DFT results

* low-temperature orthorhombic NaCN (001) surface [Pmmn], 4.9 Å slab: DFT (PBEsol) surface energy 0.45 J/m²
* Ba₃As₂Bi [P6̄2m]: r²SCANh computed band gap 0.77 eV
* TlScK₂I₆ [R3]: DFT (PBEsol) computed widest gap near the Fermi level 2.116 eV, computed gap between filled and empty levels 2.116 eV
* In₇P₂Sb₅ [P1], V_{P}× (site 1 of 2), relative to the pure elements, supercell of 28 atoms: hybrid DFT (HSE06) (remark: doubtful: it includes the strain energy of another functional's geometry) defect formation energy 2.68 eV
* Al₂MgSe₄ [I4̄2m], As_{Se}, 1-in-20 replacement: hybrid DFT (HSE06) substitution energy 2.03 eV
* GaPd₆Ca₂ [C2/m], Cu_{Pd} (11-fold site), 1-in-24 replacement: hybrid DFT (HSE06) density of states within about 0.4 eV of the Fermi level 0.262 states/eV per atom
* In₃ZnPd₄Ba₂ [C222], V_{Pd}× (site 2 of 3), relative to the pure elements, supercell of 30 atoms: PET-OMAD-S (machine-learned potential) defect formation energy 0.97 eV
* CrMoWC₃ [P3m1], V_{Mo}×, relative to the pure elements, supercell of 24 atoms: DFT (PBEsol) defect formation energy 6.07 eV